DFT results

compound; space group; theory; bulk modulus K [GPa]
AuLaBa2O6; Fm-3m, no. 225; DFT-PBEsol; 133